r2SCAN on HSE06 geometries predicts that Ca on Ga's site next to In on Ga's site in beta-Ga2O3 (C2/m) (charge +1, spin 1, on the Ga site with 6 O at a mean 2.00 Å and the Ga site with 6 O at a mean 2.00 Å, about C1 symmetry, nucleus: O with 2 Ga at 1.91 to 2.08 Å and 1 Ca at 2.32 Å, with the most spin) has a quadrupole coupling eQVzz/h of ¹⁷O of -11.6 MHz and a net spin on the atom (in its Voronoi cell) of 0.729 electrons.
binary-encounter-Bethe (BEB) theory on G0W0 levels//ωB97X-D3(BJ) predicts that gaseous Hf(NiPr2)(OMe)3 (name: (diisopropylamido)trimethoxohafnium) (remark: not checked against measurements) has a total electron-impact ionization cross section at 50 eV of 37.6 Å², a total electron-impact ionization cross section at 70 eV of 40.1 Å², a total electron-impact ionization cross section at 100 eV of 39.3 Å², a total electron-impact ionization cross section at 200 eV of 31.5 Å², a total electron-impact ionization cross section at 500 eV of 18.6 Å² and a total electron-impact ionization cross section at 1000 eV of 11.3 Å².
RPBE//rev-vdW-DF2 gives adsorbed CH$_2$ on RhAl(110) (mixed Al/Rh termination, CH$_3$ precoverage 7.9 nm⁻²) (1.01 nm² cell) (remark: the same calculation in rev-vdW-DF2 missed its lab check on clean surfaces) a formation energy (against CH4(g) and H2(g)) of 2.78 eV and a change in adsorption energy from the clean surface (positive if weaker) of 1.07 eV.
RPBE//rev-vdW-DF2 gives the reaction N2H4* → NH2NH* + H* on Ru(0001) precovered with 5.9 Cl per nm² (1.02 nm² cell) (remark: any barrier to entering the layer is left out) an energy of the transition state relative to the gas-phase reactant of 0.43 eV.
harmonic transition-state theory on rev-vdW-DF2 gives the reaction Co(iPr-amd)2* → Co(iPr-amd)* + iPr-amd* on Co/Si-terminated CoSi(100) precovered with 10.2 H per nm² (1.56 nm² cell, iPr-amd: N,N'-diisopropylacetamidinate) (remark: this method missed its lab check on clean surfaces' barriers; only an estimate, as no saddle converged; may be too fast, as any rise to the separated fragments isn't counted) a log10 of the reaction probability per collision from the gas (300 °C, if the layer doesn't block it) of 0.0.
r2SCAN+rVV10 + harmonic transition-state theory on rescaled rev-vdW-DF2 geometries and vibrations predicts that outward diffusion of H at the N-terminated ε-TaN(10-11) surface (1.2 H atoms/nm², from its most stable site up to 2.15 Å deep to that on the surface, no tunneling) (remark: not checked against measurements) has a log10 of the rate constant in s⁻¹ (200 °C) of 12.8, a log10 of the rate constant in s⁻¹ (300 °C) of 12.9 and a log10 of the rate constant in s⁻¹ (400 °C) of 13.0.
HSE gives the (Ta$_{Hf}$ + La$_{Hf}$) complex in o-hafnium oxide (Pca2$_1$) (in its lowest form at each charge) (remark: the supercell may bias an open shell's anisotropy; not checked against measurements) a slope of the formation energy with tensile biaxial strain in the (001) plane (charge -1, Fermi level at the valence band top) of -240 meV/% and a slope of the formation energy with tensile strain under uniaxial stress along [100] (charge -1, Fermi level at the valence band top) of -57 meV/%.
PBEsol on rescaled r2SCAN geometries predicts that cleavage on the (10-11) plane of Al2O3 (R-3c) (corundum-type structure, with a stepped cut in a cell of 5.13 × 8.46 Å at 95°) (remark: not checked against measurements) has a relaxed work of separation (both faces together, for the lowest structure found in r2SCAN) of 4.50 J/m².
GGA-PBEsol gives isolated Au_ad on Cu(100) (biaxial tension, ε = 1.5%) (remark: not checked against measurements) a hopping diffusion barrier in the easiest direction of 0.649 eV and a barrier for exchange with a surface atom of 0.794 eV.
RPBE on rescaled r2SCAN geometries gives the complex of substitutional Ru_Ni with off-centre O_Ni in nickel monoaluminide (Pm$\bar{3}$m) (CsCl type structure, 108-site supercell, 4.91 Å apart, on lattice sites 4.05 Å apart, sharing no host neighbours, O beside 4 Al and 1 Ni) (remark: not checked against measurements; may include binding to the vacancy beside O) a binding energy (positive if they attract) of 0.044 eV.
r²SCAN gives baddeleyite-type HfO$_2$ (P21/c) containing compensating V_O on 1.56% of the O sublattice and 6.25% La (cation basis) that fills in turn neighboring cation planes whose normal is the polar phase's b axis (stress-free, Hf30La2O63 cell) (remark: not checked against measurements) a calculated band gap (counting any defect levels) of 4.1 eV.
harmonic transition-state theory on RPBE//rev-vdW-DF2 gives the reaction Ni(iPr-dad)2* → Ni(CH3CH(CH3)NCHCHNC(CH3)CH3)(iPr-dad)* + H* on Ni/Si-terminated NiSi(010) (axes b < a < c) (iPr-dad: 1,4-diisopropyl-1,4-diazabutadiene) (remark: may include a sideways shift of the top layer, which this method favours) a log10 of the forward rate constant in s⁻¹ (200 °C) of -1.3, a log10 of the forward rate constant in s⁻¹ (300 °C) of 1.2, a log10 of the forward rate constant in s⁻¹ (400 °C) of 3.0, a log10 of the backward rate constant in s⁻¹ (300 °C, per site at unit coverages) of 8.0 and a log10 of the reaction probability per collision from the gas (300 °C) of -11.8.
transition-state theory on r2SCAN+rVV10 predicts that a H adatom on bare TiC(100) (remark: this method missed its lab check on barriers) has a rate per path of hopping in the easiest direction (25 °C) of 2e-06 s⁻¹, a rate per path of hopping in the easiest direction (100 °C) of 0.0076 s⁻¹, a rate per path of hopping in the easiest direction (250 °C) of 89 s⁻¹ and a rate per path of hopping in the easiest direction (400 °C) of 16000 s⁻¹.
rev-vdW-DF2//r2SCAN+rVV10 predicts that AsH$_3$ on C-type (bixbyite) In$_2$O$_3$(111) after fluorination to 3.4 bridging F per square nanometre (coverage 0.56 per nm², reacted: split into AsH2 (on O) and H (on O), 1 As-H bond opened) (remark: not checked against measurements; electrons probably enter the slab's conduction band, so it's sensitive to the cell and method; other products may be lower) has a reactive adsorption energy from the gas (negative if exothermic) of -1.04 eV.
r2SCAN+rVV10 predicts that one Ar atom in amorphous phase of InGaZnO$_4$ (remark: not checked against measurements; a learned potential made the glass) has a solution energy at the lowest site (from the free gas, negative if bound, median over 5 cells) of 1.28 eV and a solution energy at the lowest site with zero-point energy (from the free gas, negative if bound, median over 5 cells) of 1.32 eV.
HSE06 on r2SCAN geometries gives cubic BN (F-43m) with a 1.56% Ge fraction on the B sublattice (1.3×10²¹ cm⁻³) (periodic array of neutral dopants, at the undoped r2SCAN lattice, no spin-orbit coupling) (remark: this method missed its lab check) an optical effective mass (undoped host with as many electrons in rigid bands) of 0.407 m_e and a unscreened plasma energy (undoped host with as many electrons in rigid bands) of 2.12 eV.